{"compound": "Cl5 In1 U1", "space_group": "C2/c", "method": "r²SCAN+U shifted to the HSE06 gap", "refractive index in the long-wavelength limit": 1.80, "clamped-ion dielectric permittivity ε(∞)": 3.26, "n at 589 nm": 1.86, "long-wavelength birefringence": 0.092, "birefringence (λ = 589 nm)": 0.113, "V_d": 17}
{"compound": "TaNb3V", "space_group": "C2/m", "method": "r²SCAN", "mean Bader charge on tantalum atoms [e]": -0.14, "mean Bader charge on niobium atoms [e]": -0.02, "mean Bader charge on vanadium atoms [e]": 0.19}
{"compound": "Co5 Ir1", "space_group": "C2/m", "method": "r²SCAN", "G-modulus [GPa]": 92.5, "elastic modulus [GPa]": 243, "negative ratio of transverse to axial strain": 0.31, "density [g/cm³]": 11.5, "K [GPa]": 218, "universal anisotropy": 3.0}
{"compound": "Cu2 F8 Ga1 Sr1", "space_group": "P-1", "method": "r²SCAN+U", "saturation magnetization [T]": 0.073, "spin polarisation at the Fermi level [%]": -100}
{"compound": "Al2 Dy1 Ni1", "space_group": "Cmcm", "method": "r²SCAN", "average Bader volume of Dy [Å^3]": 17.4, "average Bader volume of Ni [Å^3]": 26.3, "average Bader volume of Al [Å^3]": 13.3}
{"compound": "La2Pd4ZnSn3", "space_group": "P-4m2", "method": "r²SCAN", "electronic density of states at the Fermi level N(E_F) [per eV per atom]": 0.57}
{"compound": "Zr2Nb2Au", "space_group": "I4/mmm", "method": "r²SCAN", "ħω_p (intraband, unscreened) [eV]": 4.40, "lowest unscreened intraband plasma energy over electric-field directions [eV]": 3.62, "−ε′/ε″ (633 nm)": 0.24, "opaque-surface solar absorptance α_sol [%]": 36, "fraction of daylight transmitted by a 10-nm-thick film [%]": 19, "avg. Im ε_inter for λ from 800 to 2500 nm": 52}
{"compound": "ZrTi3Mn2", "space_group": "P4/mmm", "method": "r²SCAN", "calculated VBM–CBM gap [eV]": 0.0}
{"compound": "B4 Lu1 Ta1", "space_group": "Immm", "method": "r²SCAN", "minimum B–B interatomic distance [Å]": 1.79, "shortest Lu–B bond length [Å]": 2.50, "shortest Ta–B bond length [Å]": 2.50}
{"compound": "B2 Ba2 O6 Sr1", "space_group": "C2/m", "method": "r²SCAN", "B/G ratio": 2.39, "longitudinal speed of sound [km/s]": 5.07, "transverse sound velocity [km/s]": 2.63, "average sound velocity [km/s]": 2.94, "Θ_D [K]": 357, "glass limit of κ_lat [W/m-K]": 0.96}
{"compound": "CaScNi2As2", "space_group": "P63/mmc", "method": "r²SCAN", "magnitude of e²qQ/h at the Sc site [MHz]": 10.0, "highest zero-field quadrupole resonance frequency of the Sc nuclei [MHz]": 2.15, "electric field gradient V_zz at Ni [×10²¹ V/m²]": 4.27, "asymmetry parameter η of the Ni EFG tensor": 0.00, "magnitude of e²qQ/h at the Ni site [MHz]": 16.7, "highest zero-field quadrupole resonance frequency of the Ni nuclei [MHz]": 8.37}
{"compound": "ZrMnGe", "space_group": "P-62m", "method": "r²SCAN with spin–orbit coupling", "MCA constant [MJ/m³]": -0.45, "magnetic anisotropy energy (MAE) [meV per magnetic atom]": -0.14, "total spin magnetisation (μ₀M_spin) [T]": 0.65}
{"compound": "Al1 H4", "space_group": "P-31m", "method": "r²SCAN+rVV10", "ΔE(VB1–VB2) [eV]": 0.00}
{"compound": "Ba1 F2 I1 Na1", "space_group": "P4mm", "method": "r²SCAN shifted to the HSE06 gap with spin–orbit coupling", "lowest photon energy with direct absorption coefficient α_dir ≥ 1 μm⁻¹ [eV]": 5.31, "calculated energy difference ΔE (absorption onset minus band gap) [eV]": 0.11, "lowest photon energy with direct absorption coefficient α_dir ≥ 10 μm⁻¹ [eV]": 6.00, "optical absorption coefficient for vertical transitions at a wavelength of 589 nm [per μm]": 0.00, "ideal solar cell efficiency for a 0.5 μm thick absorber with direct absorption only [%]": 0.0}
{"compound": "Cu6 O8 Zn1", "space_group": "Fm-3m", "method": "r²SCAN", "mean Bader charge on copper atoms [e]": 1.15, "mean Bader charge on zinc atoms [e]": 1.41, "mean Bader charge on oxygen atoms [e]": -1.04}
{"compound": "RbSrZnCl5", "space_group": "C2/c", "method": "r²SCAN with spin–orbit coupling", "VB spin splitting [meV]": 0.00, "spin-splitting parameter α of the valence band [eV Å]": 0.00, "spin splitting Δ_CB [meV]": 0.00, "spin-splitting strength α in the conduction band [eV Å]": 0.00}
{"compound": "Mg4 Ni1 Pt2", "space_group": "R-3m", "method": "r²SCAN", "reflection dip wavelength λ_dip [nm]": 550, "reflectance at the dip minimum [%]": 55}
{"compound": "Au1 Cl6 Cu1 Rb1", "space_group": "P1", "method": "r²SCAN+rVV10", "saturation magnetization [T]": 0.047}
{"compound": "Am1 K2 O12 Te3", "space_group": "R-3m", "method": "r²SCAN", "electron DOS effective mass [m₀]": 5.9, "effective density of states for electrons at T = 300 K [cm^-3]": 3.6e+20, "energy separation to the next conduction band of the same spin [eV]": 0.01, "effective mass of holes [m₀]": 11, "m*_DOS,h [m₀]": 7.4, "N_v at 300 K [cm^-3]": 5e+20}
{"compound": "Cs1 H1 S3", "space_group": "P2_1", "method": "r²SCAN+rVV10", "ΔE(VB1–VB2) [eV]": 0.00}
{"compound": "Cu1 Eu1 In4", "space_group": "Cmcm", "method": "r²SCAN", "highest spin moment in any atom-centred sphere [μ_B]": 6.86}
{"compound": "Cs6InP3", "space_group": "P21/m", "method": "r²SCAN+rVV10", "volume [Å^3/atom]": 37}
{"compound": "AgSb2As", "space_group": "P4mm", "method": "r²SCAN", "electronic density of states at the Fermi level N(E_F) [per eV per atom]": 0.35}
{"compound": "H1 P15", "space_group": "P-1", "method": "r²SCAN+rVV10", "ΔE(VB1–VB2) [eV]": 0.17}
{"compound": "B3 Co2 Ta1", "space_group": "Pnma", "method": "r²SCAN", "minimum B–B interatomic distance [Å]": 1.75, "shortest Co–B bond length [Å]": 2.01, "shortest Ta–B bond length [Å]": 2.41}
{"compound": "Ag1 Au3 Ba3", "space_group": "Imm2", "method": "r²SCAN", "volume [Å^3/atom]": 32}
{"compound": "Ca1 Mg3 Zn3", "space_group": "P6_3/m", "method": "r²SCAN", "electric field gradient V_zz at Ca [×10²¹ V/m²]": -0.95, "asymmetry parameter η of the Ca EFG tensor": 0.00, "magnitude of e²qQ/h at the Ca site [MHz]": 0.938, "highest zero-field quadrupole resonance frequency of the Ca nuclei [MHz]": 0.201, "electric field gradient V_zz at Mg [×10²¹ V/m²]": 0.31, "asymmetry parameter η of the Mg EFG tensor": 0.51}
{"compound": "Cr1 S6 Tl2 Zr2", "space_group": "C2/m", "method": "r²SCAN", "E_above_hull [meV per atom]": 26, "cohesive energy of the solid [eV per atom]": 4.64, "density [g/cm³]": 5.15, "formation enthalpy with spin-orbit coupling [eV per atom]": -1.268}
{"compound": "Ga5 Hf3", "space_group": "Cmcm", "method": "r²SCAN", "ħω_p (intraband, unscreened) [eV]": 3.36, "lowest unscreened intraband plasma energy over electric-field directions [eV]": 3.20, "lowest plasmon energy [eV]": 15.77, "opaque-surface solar absorptance α_sol [%]": 45, "fraction of daylight transmitted by a 10-nm-thick film [%]": 21, "hyperbolic spectral bandwidth Δ(ħω) [eV]": 0.00}
{"compound": "Rb3 Se3 Te1 V1", "space_group": "R3m", "method": "r²SCAN+rVV10 shifted to the HSE06 gap", "refractive index in the long-wavelength limit": 2.30, "clamped-ion dielectric permittivity ε(∞)": 5.31, "n at 589 nm": 2.98, "long-wavelength birefringence": 0.021, "birefringence (λ = 589 nm)": 0.041, "lowest photon energy with direct absorption coefficient α_dir ≥ 1 μm⁻¹ [eV]": 2.09}
{"compound": "ZnNiCoO(PO4)2", "space_group": "Pnma", "method": "r²SCAN+U", "per-atom electron population of the occupied P(3p) states": 1.0, "occupied P 3p band centre relative to the VBM [eV]": -5.48, "per-atom electron population of the occupied O(2p) states": 5.0, "occupied O 2p band centre relative to the VBM [eV]": -3.37}
{"compound": "ScPO4", "space_group": "P63mc", "method": "r²SCAN", "average Bader volume of Sc [Å^3]": 10.3, "average Bader volume of P [Å^3]": 2.7, "average Bader volume of O [Å^3]": 19.7}